{"formula": "(101)-oriented alpha-cristobalite SiO2 with 4.9 Q3 Si-OH surface sites per nm²", "case": "band of the skeletal bend at N bonded to two C, Hf and Si (one mode per cell) at the reacting site after the step Hf-O-H* + SiH(NMe2)3 → Hf-O-SiH(NMe2)2* + HNMe2 (earlier: HfCl4 binds at O-H and loses Cl as HCl, then H2O replaces the grafted group's Cl with OH, releasing HCl (three times)), 1.6 nm² cell", "xc": "GGA-PBEsol", "remark": "not checked against measurements; the product may have lower forms", "IR intensity per cell with the field normal to the surface [km/mol]": 5.8}
{"formula": "otherwise H-saturated Si(110) surface", "case": "band of the Si-H stretch of SiH bonded to three Si (2 modes per cell) at the reacting site before the step SiH2CH3* → SiH* + CH4(g) (at two bonded surface atoms (Si-SiH2CH3 and Si-H)), 1.3 nm² cell", "xc": "GGA-PBEsol", "remark": "not checked against measurements", "IR intensity per cell with the field normal to the surface [km/mol]": 10}